Calculated properties

Formula & System & Functional & Remark & Gibbs free energy of TS2 (2 H transfers) relative to the separated reactants at 25 °C [kJ mol⁻¹] \\
\hline
the aqueous cleavage of the Si-Si bond of SiH(NH2)2-SiH3 (a cluster model of silicon-rich nitride) by HF & 3 further explicit waters, etchant at 1 mol/L, associative path & LC-ωPBE-D3(BJ)/SMD//B3LYP-D4 & this method missed its lab check; in ωB97M-V/SMD it lies below a neighboring minimum, so is no barrier from that side & 3.8 \\